* amorphous In-Zn mixed oxide with a molar In-to-Zn ratio of 1:2, O atom (bonded to 3 In and 1 Zn; 3.27 Å from the defect) at an O vacancy (charge +2; the missing O was bonded to 4 In; nearest metals In at 2.1 Å, In at 2.2 Å, In at 2.4 Å, In at 2.8 Å and Zn at 3.0 Å): LAK on r2SCAN geometries (remark: such values missed their lab check; a learned potential made the glass; includes a lasting rearrangement of the glass) NQCC C_Q for ¹⁷O 2.45 MHz
* α-cristobalite SiO2(101) surface with 4.9 single silanol groups per nm², band of the O-H stretch of weakly hydrogen-bonded OH bonded to Si (3 modes per cell) at the reacting site after the step O-H* + SiMe3Cl → O-SiMe2Cl* + CH4, 1.6 nm² surface cell: PBEsol (remark: not checked against measurements; the product may have lower forms; rough, from few k-points) per-cell infrared absorption intensity summed over x and y in the surface plane 1600 km/mol
* V_O near the a-HfO2/a-InGa3Zn2O8 interface, 6.3 Å into the amorphous InGa3Zn2O8 from interface 1, total charge +2, reaction: H in the O vacancy + H on a nearby anion → the vacancy + H2: HISS (remark: one path at one site in one model; the H2 is bound to the site; the end is hardly a minimum; not checked against measurements) reaction energy 1.33 eV
* adsorbed SiF2N(CH3)2 on Co/Si-terminated CoSi(100): optB88-vdW//rev-vdW-DF2 (remark: the same calculation in rev-vdW-DF2 missed its lab check) formation energy with respect to gaseous CH4, NH3, SiH4, HF and H2 -3.23 eV